Relaxed structures from a DFT study of Si on Ga's site at the Ga core of the 90° Shockley partial in GaSb (F-43m)

They can include metastable forms and reference structures, such as a clean host or a free molecule. Learned potentials proposed many of the starting structures, and made any amorphous part.

The defect in the dipole's cell (Ga287Sb288Si, net moment 1 μB), relaxed in r2SCAN:
576
Lattice="21.2393 -21.3152 0.0118 23.7565 21.3152 -0.032 0 0 17.3492" pbc="T T T"
Sb 22.118 -18.205 0.011
Ga 24.592 -17.306 0.011
Sb 16.972 -14.641 0.007
Sb 24.486 -14.65 0.008
Ga 19.48 -13.75 0.012
Ga 26.951 -13.715 0.003
Sb 11.88 -11.1 0.017
Sb 19.444 -11.086 0.01
Sb 26.92 -11.075 0.002
Ga 21.954 -10.205 0.008
Sb 29.429 -7.561 0
Sb 21.988 -7.545 0.011
Ga 16.98 -6.656 0.004
Ga 24.497 -6.653 0.009
Ga 31.922 -6.702 0.019
Ga 9.302 -6.627 0.014
Sb 31.967 -4.054 0.019
Sb 9.201 -3.962 0.017
Sb 17.109 -3.99 0.005
Sb 24.62 -3.993 0.012
Ga 4.145 -3.104 0.015
Ga 19.664 -3.113 0.01
Ga 27.135 -3.096 0.009
Sb 20.032 -0.466 0.013
Ga 1.229 0.451 0.032
Ga 22.551 0.457 0.005
Sb 22.865 3.105 0.007
Sb 38.347 3.055 -0.004
Sb 15.509 3.225 0.02
Ga 18.02 4.038 0.011
Ga 25.393 4.01 0.009
Ga 40.841 4.012 -0.015
Sb 33.097 6.604 0.012
Sb 18.054 6.674 0.008
Sb 25.504 6.667 0.004
Ga 28.029 7.545 0.008
Ga 35.628 7.518 -0.011
Ga 20.546 7.556 0.001
Sb 13.124 10.187 -0.014
Sb 20.569 10.204 0.001
Sb 28.064 10.21 0
Ga 15.614 11.034 0.014
Ga 23.058 11.105 -0.006
Ga 30.581 11.094 0.009
Sb 15.591 13.664 0.043
Sb 23.02 13.761 -0.013
Sb 30.553 13.765 -0.007
Ga 18.055 14.574 -0.024
Ga 25.512 14.656 -0.013
Sb 25.407 17.313 -0.022
Ga 20.407 18.182 -0.027
Sb 3.772 -0.448 0.099
Ga 8.63 0.442 0.082
Ga 33.079 3.911 0.052
Ga 34.47 -3.272 0.155
Si 15 0.701 0.343
Sb 34.995 -0.689 0.606
Ga 12.672 0.664 1.324
Sb 37.607 -0.663 1.918
Sb 13.209 -3.874 1.996
Sb 11.884 3.152 2.009
Sb 30.625 -11.094 2.148
Ga 13.168 -6.566 2.092
Ga 38.016 -3.272 2.149
Ga 15.825 -3.052 2.126
Ga 26.317 0.454 2.135
Ga 42.514 0.469 2.135
Ga 7.026 4.059 2.123
Ga 9.411 7.596 2.098
Sb 21.652 17.288 2.143
Ga 24.119 18.195 2.144
Sb 18.385 -18.194 2.175
Ga 20.873 -17.292 2.18
Sb 20.751 -14.638 2.177
Sb 28.186 -14.619 2.154
Ga 15.657 -13.797 2.177
Ga 23.243 -13.752 2.174
Sb 15.652 -11.108 2.17
Sb 23.203 -11.096 2.173
Ga 33.123 -10.279 2.164
Ga 10.621 -10.171 2.191
Ga 18.175 -10.208 2.182
Ga 25.693 -10.196 2.175
Sb 33.111 -7.654 2.174
Sb 10.629 -7.471 2.178
Sb 18.214 -7.533 2.19
Sb 25.723 -7.545 2.176
Ga 35.597 -6.842 2.248
Ga 20.745 -6.659 2.182
Ga 28.218 -6.66 2.169
Sb 5.453 -3.969 2.193
Sb 20.874 -3.995 2.193
Sb 28.324 -4.005 2.178
Ga 23.406 -3.093 2.18
Ga 30.827 -3.139 2.202
Ga 7.958 -3.022 2.229
Sb 31.135 -0.482 2.169
Sb 16.402 -0.404 2.227
Sb 23.751 -0.445 2.173
Ga 5.085 0.459 2.246
Ga 18.919 0.471 2.19
Sb 4.593 3.102 2.168
Sb 19.165 3.116 2.19
Sb 26.648 3.104 2.165
Ga 36.934 3.859 2.157
Ga 21.667 4.01 2.178
Ga 29.223 3.958 2.178
Ga 14.282 4.15 2.169
Sb 29.3 6.636 2.167
Sb 36.887 6.569 2.152
Sb 21.767 6.662 2.171
Sb 14.356 6.758 2.166
Ga 31.844 7.498 2.201
Ga 16.851 7.563 2.18
Ga 24.268 7.564 2.171
Sb 16.855 10.192 2.186
Sb 24.305 10.223 2.166
Sb 31.867 10.195 2.175
Ga 19.331 11.088 2.169
Ga 26.811 11.117 2.165
Sb 19.29 13.733 2.163
Sb 26.786 13.779 2.159
Ga 21.763 14.636 2.156
Ga 29.294 14.681 2.165
Sb 23.777 20.854 2.155
Sb 35.589 -4.225 2.319
Sb 34.295 3.02 2.266
Sb 7.68 -0.358 2.405
Ga 33.62 0.441 2.535
Sb 12.684 -0.387 3.855
Ga 12.072 -2.986 4.222
Sb 41.236 -0.465 4.242
Ga 38.661 0.444 4.189
Ga 10.671 4.101 4.229
Sb 10.657 6.73 4.244
Sb 22.126 -18.201 4.348
Ga 24.601 -17.301 4.35
Sb 16.969 -14.654 4.341
Sb 24.481 -14.651 4.344
Ga 19.478 -13.76 4.344
Ga 26.957 -13.758 4.338
Sb 19.447 -11.097 4.344
Sb 26.909 -11.113 4.339
Ga 14.392 -10.164 4.328
Ga 21.956 -10.213 4.342
Ga 29.39 -10.237 4.323
Sb 21.993 -7.553 4.344
Sb 29.389 -7.605 4.338
Sb 14.407 -7.467 4.302
Ga 31.883 -6.805 4.341
Ga 24.497 -6.652 4.343
Ga 16.948 -6.596 4.344
Sb 24.622 -3.997 4.343
Ga 4.112 -3.116 4.349
Ga 19.618 -3.085 4.349
Ga 27.131 -3.099 4.347
Sb 3.76 -0.456 4.348
Sb 27.439 -0.451 4.341
Ga 1.249 0.46 4.326
Sb 15.446 3.115 4.299
Sb 22.875 3.104 4.342
Sb 38.313 3.09 4.313
Sb 8.205 3.225 4.322
Ga 25.407 4.003 4.336
Ga 40.835 3.999 4.304
Sb 18.041 6.644 4.347
Sb 25.518 6.669 4.332
Ga 20.531 7.537 4.339
Ga 35.627 7.501 4.332
Ga 13.127 7.596 4.338
Ga 28.043 7.559 4.33
Sb 13.12 10.219 4.34
Sb 20.562 10.187 4.333
Sb 28.088 10.233 4.327
Ga 23.048 11.094 4.334
Ga 30.612 11.14 4.334
Sb 23.011 13.75 4.327
Sb 30.619 13.83 4.325
Ga 18.052 14.595 4.34
Ga 25.5 14.643 4.324
Sb 25.385 17.298 4.315
Ga 20.409 18.198 4.307
Sb 11.881 -11.111 4.352
Ga 9.385 -6.503 4.356
Sb 31.909 -4.189 4.356
Sb 39.217 -4.074 4.352
Sb 17.035 -3.912 4.356
Sb 9.408 -3.79 4.357
Sb 19.968 -0.439 4.421
Ga 29.963 0.402 4.369
Ga 15.141 0.456 4.405
Ga 22.527 0.456 4.358
Sb 30.441 3.047 4.373
Ga 17.935 3.996 4.35
Sb 33.094 6.583 4.398
Ga 15.62 11.032 4.365
Sb 15.602 13.655 4.397
Ga 34.358 -3.301 4.472
Ga 33.055 3.883 4.453
Ga 8.781 0.657 4.681
Sb 33.951 -0.726 4.893
Ga 11.066 0.655 5.672
Sb 31.301 -0.577 6.418
Sb 37.703 -0.503 6.434
Ga 42.493 0.453 6.42
Sb 11.824 3.135 6.371
Ga 9.428 7.575 6.436
Sb 18.358 -18.206 6.51
Ga 20.854 -17.306 6.515
Sb 20.738 -14.647 6.517
Sb 28.188 -14.61 6.52
Ga 23.234 -13.762 6.515
Ga 15.698 -13.75 6.508
Sb 15.671 -11.076 6.493
Sb 23.192 -11.104 6.515
Sb 30.633 -11.103 6.484
Ga 10.621 -10.174 6.52
Ga 18.189 -10.19 6.505
Ga 25.682 -10.207 6.505
Ga 33.118 -10.246 6.519
Sb 25.707 -7.556 6.514
Sb 33.11 -7.621 6.527
Sb 10.631 -7.476 6.52
Sb 18.221 -7.522 6.499
Ga 20.749 -6.656 6.507
Ga 28.201 -6.678 6.508
Ga 13.164 -6.557 6.491
Sb 5.427 -4.005 6.505
Sb 20.872 -3.998 6.505
Sb 28.289 -4.035 6.52
Sb 13.212 -3.863 6.481
Ga 30.769 -3.153 6.489
Ga 37.966 -3.168 6.503
Ga 7.92 -3.05 6.506
Ga 23.402 -3.099 6.507
Sb 23.733 -0.451 6.516
Ga 26.246 0.469 6.503
Sb 4.595 3.116 6.507
Sb 19.132 3.091 6.517
Sb 26.623 3.114 6.514
Ga 14.302 4.014 6.481
Ga 21.644 3.99 6.506
Ga 29.179 4.001 6.511
Ga 37.023 3.973 6.52
Ga 7.04 4.071 6.518
Sb 21.762 6.649 6.506
Sb 36.946 6.646 6.498
Sb 14.331 6.659 6.489
Sb 29.28 6.666 6.509
Ga 16.819 7.529 6.515
Ga 24.266 7.546 6.501
Ga 31.819 7.536 6.535
Sb 16.845 10.167 6.531
Sb 24.302 10.206 6.499
Sb 31.859 10.22 6.511
Ga 19.327 11.061 6.502
Ga 26.808 11.096 6.496
Sb 19.298 13.705 6.495
Sb 26.775 13.758 6.49
Ga 21.762 14.644 6.493
Ga 29.28 14.651 6.488
Sb 21.657 17.301 6.482
Ga 24.127 18.207 6.484
Sb 23.805 20.87 6.464
Ga 35.598 -6.799 6.572
Sb 35.571 -4.174 6.624
Ga 15.803 -3.006 6.56
Sb 7.336 -0.435 6.609
Ga 4.856 0.455 6.555
Ga 18.674 0.454 6.589
Sb 34.507 3.033 6.617
Sb 16.074 -0.347 6.742
Ga 35.25 0.453 6.853
Sb 11.075 -0.415 8.185
Ga 11.704 -3.007 8.549
Ga 30.004 0.428 8.543
Sb 14.44 -7.518 8.638
Sb 39.21 -4.1 8.648
Sb 41.395 -0.468 8.632
Ga 38.912 0.431 8.564
Ga 10.681 4.09 8.555
Sb 10.648 6.715 8.605
Sb 22.119 -18.205 8.684
Ga 24.593 -17.306 8.683
Sb 16.971 -14.639 8.682
Sb 24.487 -14.65 8.682
Ga 19.478 -13.744 8.686
Ga 26.953 -13.716 8.676
Sb 11.877 -11.104 8.692
Sb 19.437 -11.079 8.684
Sb 26.92 -11.075 8.676
Ga 14.399 -10.199 8.666
Ga 21.948 -10.204 8.682
Ga 29.411 -10.207 8.653
Sb 29.427 -7.564 8.672
Sb 21.975 -7.545 8.686
Ga 24.483 -6.656 8.682
Ga 31.918 -6.702 8.693
Ga 9.301 -6.625 8.689
Ga 16.976 -6.644 8.678
Sb 31.952 -4.056 8.684
Sb 9.209 -3.96 8.69
Sb 17.098 -3.981 8.676
Sb 24.595 -3.999 8.687
Ga 4.148 -3.102 8.689
Ga 19.65 -3.109 8.681
Ga 27.101 -3.096 8.676
Sb 20.002 -0.463 8.683
Sb 27.442 -0.455 8.659
Ga 8.605 0.433 8.743
Ga 1.235 0.451 8.706
Ga 22.516 0.456 8.669
Sb 8.266 3.109 8.656
Sb 22.857 3.102 8.68
Sb 30.443 3.07 8.66
Sb 38.346 3.057 8.672
Sb 15.524 3.234 8.682
Ga 33.05 3.882 8.728
Ga 25.385 4.007 8.679
Ga 40.84 4.015 8.66
Ga 18.001 4.06 8.682
Sb 33.091 6.584 8.689
Sb 18.071 6.689 8.682
Sb 25.503 6.665 8.677
Ga 28.025 7.547 8.68
Ga 35.619 7.512 8.663
Ga 13.129 7.563 8.652
Ga 20.556 7.567 8.675
Sb 13.125 10.187 8.658
Sb 20.577 10.212 8.675
Sb 28.062 10.211 8.673
Ga 15.61 11.047 8.698
Ga 23.064 11.109 8.667
Ga 30.581 11.094 8.683
Sb 15.585 13.681 8.733
Sb 23.024 13.764 8.661
Sb 30.554 13.764 8.667
Ga 18.055 14.576 8.656
Ga 25.515 14.657 8.66
Sb 25.41 17.314 8.651
Ga 20.405 18.181 8.654
Ga 34.45 -3.269 8.835
Sb 3.776 -0.447 8.771
Ga 14.95 0.679 9.028
Sb 34.941 -0.685 9.294
Ga 12.655 0.664 10.001
Sb 37.586 -0.649 10.578
Sb 13.221 -3.864 10.675
Sb 11.874 3.152 10.692
Sb 18.388 -18.193 10.848
Sb 20.75 -14.637 10.849
Sb 28.189 -14.621 10.827
Ga 23.243 -13.753 10.848
Sb 15.647 -11.11 10.844
Sb 23.199 -11.098 10.846
Sb 30.627 -11.097 10.819
Ga 33.128 -10.289 10.839
Ga 25.689 -10.2 10.847
Sb 33.115 -7.665 10.841
Sb 25.713 -7.549 10.847
Ga 28.208 -6.669 10.838
Ga 13.168 -6.555 10.767
Sb 28.298 -4.015 10.839
Ga 37.999 -3.257 10.828
Ga 15.845 -3.045 10.824
Sb 31.049 -0.485 10.786
Ga 26.209 0.464 10.816
Ga 42.529 0.472 10.813
Sb 4.593 3.101 10.841
Sb 26.627 3.105 10.844
Ga 36.925 3.849 10.832
Ga 29.201 3.973 10.845
Ga 7.026 4.057 10.792
Ga 14.28 4.152 10.805
Sb 29.29 6.646 10.846
Sb 36.879 6.562 10.825
Sb 21.767 6.656 10.844
Sb 14.353 6.759 10.845
Ga 9.414 7.594 10.768
Ga 16.848 7.562 10.849
Ga 24.266 7.562 10.844
Sb 24.306 10.221 10.84
Sb 31.867 10.194 10.848
Ga 19.333 11.088 10.843
Ga 26.81 11.117 10.839
Sb 19.293 13.733 10.838
Sb 26.787 13.779 10.833
Ga 21.766 14.635 10.831
Ga 29.294 14.681 10.838
Sb 21.657 17.287 10.819
Ga 24.124 18.195 10.819
Sb 23.789 20.854 10.834
Ga 20.876 -17.291 10.854
Ga 15.651 -13.801 10.851
Ga 10.62 -10.169 10.864
Ga 18.168 -10.203 10.858
Sb 10.631 -7.47 10.852
Sb 18.201 -7.526 10.869
Ga 35.588 -6.813 10.94
Ga 20.732 -6.659 10.859
Sb 5.455 -3.969 10.866
Sb 20.851 -3.996 10.87
Ga 23.379 -3.096 10.856
Ga 30.794 -3.145 10.856
Ga 7.961 -3.023 10.901
Sb 16.406 -0.432 10.944
Sb 23.673 -0.445 10.863
Ga 18.897 0.448 10.885
Ga 5.086 0.459 10.921
Sb 34.277 2.995 10.947
Sb 19.153 3.1 10.851
Ga 21.651 4.002 10.851
Ga 31.839 7.496 10.871
Sb 16.857 10.191 10.86
Sb 35.559 -4.185 11.021
Sb 7.678 -0.359 11.079
Ga 33.511 0.429 11.223
Sb 12.654 -0.384 12.535
Ga 38.663 0.443 12.846
Ga 12.068 -2.982 12.895
Sb 41.239 -0.465 12.911
Ga 29.871 0.436 12.937
Ga 10.663 4.112 12.884
Sb 10.653 6.737 12.923
Sb 22.128 -18.202 13.022
Ga 24.603 -17.303 13.024
Sb 16.968 -14.654 13.013
Sb 24.48 -14.654 13.017
Ga 19.478 -13.761 13.016
Ga 26.957 -13.764 13.011
Sb 11.879 -11.113 13.025
Sb 19.445 -11.099 13.016
Sb 26.905 -11.119 13.011
Ga 14.39 -10.166 13.002
Ga 21.954 -10.215 13.016
Ga 29.387 -10.25 12.995
Sb 21.987 -7.556 13.017
Sb 29.379 -7.619 13.006
Sb 14.405 -7.47 12.975
Ga 31.879 -6.846 13.007
Ga 24.491 -6.657 13.015
Ga 16.946 -6.599 13.04
Ga 9.384 -6.504 13.029
Sb 31.873 -4.232 12.999
Sb 39.216 -4.07 13.019
Sb 24.607 -4.002 13.014
Sb 9.407 -3.792 13.031
Ga 4.116 -3.115 13.023
Ga 19.609 -3.089 13.038
Ga 27.113 -3.106 13.008
Sb 3.771 -0.455 13.03
Sb 27.374 -0.452 12.996
Ga 1.259 0.461 13.006
Sb 15.438 3.109 12.951
Sb 22.868 3.105 13.019
Sb 30.429 3.057 13.037
Sb 38.317 3.088 12.983
Sb 8.2 3.227 12.996
Ga 17.928 3.987 13.008
Ga 25.397 4.011 13.011
Ga 40.838 4 12.976
Sb 18.04 6.636 13.014
Sb 25.514 6.675 13.011
Ga 20.529 7.533 13.01
Ga 35.625 7.5 13.005
Ga 13.129 7.588 13.017
Ga 28.039 7.567 13.008
Sb 13.121 10.211 13.021
Sb 20.563 10.184 13.006
Sb 28.086 10.239 13.005
Ga 15.62 11.028 13.036
Ga 23.049 11.092 13.008
Ga 30.611 11.142 13.007
Sb 23.013 13.748 13.001
Sb 30.618 13.831 12.999
Ga 18.054 14.598 13.013
Ga 25.503 14.642 12.998
Sb 25.389 17.298 12.989
Ga 20.41 18.198 12.979
Sb 17.028 -3.917 13.057
Sb 19.958 -0.442 13.118
Ga 15.117 0.452 13.077
Ga 22.507 0.458 13.068
Ga 33.054 3.887 13.126
Sb 33.089 6.586 13.071
Sb 15.605 13.654 13.068
Ga 34.287 -3.294 13.186
Ga 8.774 0.66 13.357
Sb 33.794 -0.699 13.684
Ga 11.058 0.654 14.346
Sb 31.167 -0.667 14.955
Sb 11.8 3.138 15.038
Sb 37.681 -0.501 15.082
Ga 42.492 0.454 15.091
Ga 14.28 3.986 15.127
Ga 9.424 7.578 15.113
Sb 23.803 20.869 15.136
Sb 18.359 -18.206 15.183
Ga 20.855 -17.307 15.189
Sb 20.738 -14.65 15.19
Sb 28.186 -14.61 15.196
Ga 23.234 -13.766 15.189
Ga 15.702 -13.749 15.182
Sb 15.673 -11.076 15.167
Sb 23.19 -11.109 15.188
Sb 30.631 -11.102 15.161
Ga 33.118 -10.25 15.195
Ga 10.621 -10.176 15.194
Ga 18.193 -10.198 15.183
Ga 25.679 -10.217 15.179
Sb 25.699 -7.568 15.185
Sb 33.109 -7.626 15.203
Sb 10.628 -7.478 15.194
Sb 18.229 -7.533 15.18
Ga 35.598 -6.806 15.238
Ga 20.755 -6.66 15.186
Ga 28.194 -6.705 15.179
Ga 13.163 -6.57 15.166
Sb 28.258 -4.062 15.184
Sb 5.427 -4.004 15.181
Sb 20.881 -4.002 15.183
Sb 13.194 -3.876 15.156
Ga 30.751 -3.268 15.156
Ga 37.962 -3.166 15.167
Ga 7.919 -3.051 15.179
Ga 23.411 -3.1 15.188
Sb 23.755 -0.453 15.203
Ga 4.867 0.454 15.24
Ga 26.267 0.475 15.19
Sb 4.595 3.115 15.185
Sb 19.135 3.101 15.182
Sb 26.621 3.12 15.187
Ga 21.652 3.996 15.184
Ga 29.175 4.001 15.179
Ga 37.037 3.979 15.191
Ga 7.039 4.071 15.193
Sb 14.333 6.639 15.174
Sb 21.759 6.653 15.181
Sb 29.281 6.667 15.183
Sb 36.949 6.65 15.171
Ga 16.819 7.516 15.181
Ga 31.818 7.542 15.207
Ga 24.265 7.551 15.179
Sb 16.845 10.155 15.199
Sb 24.301 10.209 15.176
Sb 31.857 10.223 15.184
Ga 19.326 11.056 15.174
Ga 26.807 11.099 15.174
Sb 19.299 13.702 15.167
Sb 26.775 13.76 15.167
Ga 21.763 14.641 15.166
Ga 29.28 14.652 15.163
Sb 21.659 17.299 15.153
Ga 24.129 18.206 15.157
Sb 35.568 -4.178 15.291
Ga 15.775 -3.027 15.267
Sb 7.351 -0.433 15.299
Ga 18.694 0.471 15.29
Sb 34.518 3.052 15.289
Sb 16.061 -0.337 15.447
Ga 35.239 0.472 15.551
Sb 11.107 -0.416 16.856
Ga 11.697 -3.018 17.226
Ga 38.893 0.421 17.229
Ga 10.68 4.097 17.225
Ga 14.404 -10.202 17.341
Ga 29.411 -10.205 17.33
Sb 14.442 -7.523 17.312
Sb 39.213 -4.101 17.31
Sb 27.561 -0.456 17.292
Sb 41.384 -0.468 17.296
Ga 30.154 0.441 17.262
Sb 8.267 3.114 17.334
Sb 30.477 3.088 17.319
Sb 10.645 6.72 17.283
Ga 13.127 7.562 17.326
